Simulation summary

When ordered In0.4Ga0.6As (C2) is calculated with r²SCAN+SOC, the GH is 38.74 GPa, the E_VRH is 97.14 GPa, the VRH Poisson's ratio is 0.254, the Vickers hardness (empirical model) is 5.850 GPa and the longitudinal wave speed cL in a polycrystal is 4.650 km s⁻¹.